Simulation summary

At the DFT (LDA) level, Ni in No. 139 shows a magnetic moment per atom of 0.54 μB/atom. Measurements on Ni (fcc, Fm-3m) find a saturation moment per atom of 0.6 μB.